Simulation summary

Task: estimate the PBE+D3(BJ) result for a sheet of Cd2AsI.
Answer: a-axis lattice constant 4.505 Å, mean nearest-neighbour (NN) spacing 2.692 Å and thickness d from the bottommost to the topmost atom 4.126 Å

Q: What does PBE+D3(BJ) give for a sheet of WS2 (two layers, turned 180°, S over S)?
A: The a-axis lattice constant is 3.157 Å, the mean nearest-neighbour (NN) spacing is 2.409 Å, the thickness d from the bottommost to the topmost atom is 9.792 Å and the interlayer separation d (center to center) is 6.640 Å.

Task: estimate the PBE+D3(BJ) result for NbSSe in R3m.
Answer: a-axis lattice constant 3.360 Å, c 18.12 Å, ρ 5.736 g cm⁻³, mean nearest-neighbour (NN) spacing 2.506 Å and average distance d_avg from Se to the 3 nearest atoms 2.604 Å

Task: estimate the PBE+D3(BJ) result for a 2D slab of Sb2Te3.
Answer: a-axis lattice constant 4.239 Å, mean nearest-neighbour (NN) spacing 3.024 Å and thickness d from the bottommost to the topmost atom 7.406 Å

Task: estimate the PBEsol result for HfCo2Si in P4/mmm, #123.
Answer: a-axis lattice constant 2.776 Å, c 6.470 Å, ρ 10.80 g cm⁻³, mean nearest-neighbour (NN) spacing 2.459 Å and average distance d_avg from Si to the 8 nearest atoms 2.364 Å

Task: estimate the PBE+D3(BJ) result for a sheet of InGaSeTe.
Answer: a-axis lattice constant 4.037 Å, mean nearest-neighbour (NN) spacing 2.639 Å and thickness d from the bottommost to the topmost atom 5.250 Å

Task: estimate the PBEsol result for CuAu-ordered InGaP2 in P-4m2.
Answer: a-axis lattice constant 3.988 Å, c 5.682 Å, ρ 4.530 g cm⁻³, mean nearest-neighbour (NN) spacing 2.415 Å and average distance d_avg from Ga to the 4 nearest atoms 2.381 Å

Task: estimate the PBE result for InLiO in P4/mmm, #123.
Answer: a-axis lattice constant 3.027 Å, c 4.514 Å, ρ 5.530 g cm⁻³, mean nearest-neighbour (NN) spacing 2.179 Å and average distance d_avg from Li to the 4 nearest atoms 2.141 Å

Q: What does r2SCAN give for HfZr2MoN4 in Cm, #8?
A: The a-axis lattice constant is 12.58 Å, the length of lattice vector b is 3.090 Å, the c is 5.327 Å, the ρ is 9.050 g cm⁻³, the mean nearest-neighbour (NN) spacing is 2.241 Å and the conventional unit cell angle β is 114.7 °.

Q: What does PBE+D3(BJ) give for a sheet of NbS2 (two layers, turned 180°, S over S)?
A: The a-axis lattice constant is 3.306 Å, the mean nearest-neighbour (NN) spacing is 2.467 Å, the thickness d from the bottommost to the topmost atom is 9.529 Å and the interlayer separation d (center to center) is 6.391 Å.

Q: What does r2SCAN give for Zn6SSe5 in Cm, #8?
A: The a-axis lattice constant is 6.878 Å, the length of lattice vector b is 11.92 Å, the c is 6.880 Å, the ρ is 5.114 g cm⁻³, the mean nearest-neighbour (NN) spacing is 2.403 Å and the conventional unit cell angle β is 109.4 °.

Q: What does PBE+D3(BJ) give for a 2D slab of InSbSe2Te?
A: The a-axis lattice constant is 4.057 Å, the mean nearest-neighbour (NN) spacing is 2.844 Å and the thickness d from the bottommost to the topmost atom is 6.732 Å.

Task: estimate the rev-vdW-DF2 result for a 2D slab of CdBr2 (two monolayers in the same orientation, bromine above cadmium).
Answer: a-axis lattice constant 4.003 Å, mean nearest-neighbour (NN) spacing 2.801 Å, thickness d from the bottommost to the topmost atom 9.515 Å and interlayer separation d (center to center) 6.350 Å

Q: What does PBE+D3(BJ) give for a 2D slab of Ge2P2Te (bilayer, one layer rotated by 180°, P directly above P)?
A: The a-axis lattice constant is 3.603 Å, the mean nearest-neighbour (NN) spacing is 2.383 Å, the thickness d from the bottommost to the topmost atom is 19.01 Å and the interlayer separation d (center to center) is 10.86 Å.

Task: estimate the PBE result for Ag5CuSn2 in Pmm2, #25.
Answer: a-axis lattice constant 4.784 Å, length of lattice vector b 5.939 Å, c 5.259 Å, ρ 9.338 g cm⁻³, mean nearest-neighbour (NN) spacing 2.922 Å and average distance d_avg from Sn to the 12 nearest atoms 2.988 Å

Task: estimate the PBE result for MgTlH3 in Pm-3m, #221.
Answer: a-axis lattice constant 4.039 Å, ρ 5.840 g cm⁻³, mean nearest-neighbour (NN) spacing 2.187 Å and average distance d_avg from Tl to the 12 nearest atoms 2.856 Å

Q: What does PBEsol give for Ti2Sn in P6_3/mmc, #194?
A: The a-axis lattice constant is 4.692 Å, the c is 5.564 Å, the ρ is 6.715 g cm⁻³, the mean nearest-neighbour (NN) spacing is 2.733 Å and the average distance d_avg from Sn to the 11 nearest atoms is 2.905 Å.
In experiments on it, a = 4.65 Å (hP6).

Q: What does PBEsol give for BaAsBr in Cc, #9?
A: The a-axis lattice constant is 9.663 Å, the length of lattice vector b is 4.937 Å, the c is 9.638 Å, the ρ is 4.869 g cm⁻³, the mean nearest-neighbour (NN) spacing is 2.919 Å and the conventional unit cell angle β is 119.9 °.

Task: estimate the r2SCAN result for TiVO4 in Pnc2, #30.
Answer: a-axis lattice constant 4.846 Å, length of lattice vector b 4.502 Å, c 5.479 Å, ρ 4.524 g cm⁻³, mean nearest-neighbour (NN) spacing 1.875 Å and average distance d_avg from Ti to the 6 nearest atoms 1.971 Å

Task: estimate the PBE result for In2GaAlAs4 in Pmm2, #25.
Answer: a-axis lattice constant 4.211 Å, length of lattice vector b 8.422 Å, c 5.970 Å, ρ 4.910 g cm⁻³, mean nearest-neighbour (NN) spacing 2.545 Å and average distance d_avg from As to the 4 nearest atoms 2.583 Å

Q: What does PBE+D3(BJ) give for a 2D slab of CdF2?
A: The a-axis lattice constant is 3.542 Å, the mean nearest-neighbour (NN) spacing is 2.281 Å and the thickness d from the bottommost to the topmost atom is 2.021 Å.

Task: estimate the PBE result for Sb3AlAs4 in Pmm2, #25.
Answer: a-axis lattice constant 4.063 Å, length of lattice vector b 11.28 Å, c 4.434 Å, ρ 5.655 g cm⁻³, mean nearest-neighbour (NN) spacing 2.649 Å and average distance d_avg from As to the 3 nearest atoms 2.696 Å

Q: What does PBE+D3(BJ) give for a 2D slab of In2GaSe4 (2L, θ = 180°, Se atop In)?
A: The a-axis lattice constant is 4.089 Å, the mean nearest-neighbour (NN) spacing is 2.582 Å, the thickness d from the bottommost to the topmost atom is 23.48 Å and the interlayer separation d (center to center) is 13.21 Å.

Task: estimate the rev-vdW-DF2 result for a 2D slab of MoTe2 (two monolayers in the same orientation, tellurium above molybdenum).
Answer: a-axis lattice constant 3.544 Å, mean nearest-neighbour (NN) spacing 2.732 Å, thickness d from the bottommost to the topmost atom 10.72 Å and interlayer separation d (center to center) 7.105 Å

Task: estimate the rev-vdW-DF2 result for a 2D slab of WSe2.
Answer: a-axis lattice constant 3.300 Å, mean nearest-neighbour (NN) spacing 2.544 Å and thickness d from the bottommost to the topmost atom 3.372 Å

Task: estimate the PBE+D3(BJ) result for a 2D slab of NbNBr (two monolayers in the same orientation, bromine above niobium).
Answer: a-axis lattice constant 3.298 Å, mean nearest-neighbour (NN) spacing 2.280 Å, thickness d from the bottommost to the topmost atom 8.384 Å and interlayer separation d (center to center) 5.649 Å

Task: estimate the PBE result for CsCaYTe3 in Cmcm, #63.
Answer: a-axis lattice constant 4.753 Å, length of lattice vector b 17.38 Å, c 12.25 Å, ρ 4.231 g cm⁻³, mean nearest-neighbour (NN) spacing 3.158 Å and average distance d_avg from Cs to the 13 nearest atoms 4.352 Å

Task: estimate the rev-vdW-DF2 result for a 2D slab of MoSe2 (double layer, 180° relative rotation, Se facing a hollow of the other layer).
Answer: a-axis lattice constant 3.303 Å, mean nearest-neighbour (NN) spacing 2.539 Å, thickness d from the bottommost to the topmost atom 9.946 Å and interlayer separation d (center to center) 6.594 Å

Task: estimate the PBE+D3(BJ) result for a sheet of Al2SeS (two layers, parallel, Se over S).
Answer: a-axis lattice constant 3.636 Å, mean nearest-neighbour (NN) spacing 2.385 Å, thickness d from the bottommost to the topmost atom 13.39 Å and interlayer separation d (center to center) 8.561 Å

Q: What does PBE+D3(BJ) give for a 2D slab of MnS2 (two monolayers in the same orientation, sulfur above manganese)?
A: The a-axis lattice constant is 3.283 Å, the mean nearest-neighbour (NN) spacing is 2.320 Å, the thickness d from the bottommost to the topmost atom is 8.394 Å and the interlayer separation d (center to center) is 5.715 Å.

Q: What does PBEsol give for Pb2CGe in R3m, #160?
A: The a-axis lattice constant is 4.042 Å, the c is 20.86 Å, the ρ is 8.425 g cm⁻³, the mean nearest-neighbour (NN) spacing is 2.408 Å and the average distance d_avg from Ge to the 4 nearest atoms is 2.682 Å.